Simulation summary

* SnSb11 (space group P3m1): r2SCAN+rVV10 spectral width of the hyperbolic regime 0.00 eV, avg. Im ε_inter for λ from 800 to 2500 nm 55
* Mg2Al3Si2 (space group C2/m): DFT (r2SCAN) spectral width of the hyperbolic regime 0.00 eV, avg. Im ε_inter for λ from 800 to 2500 nm 54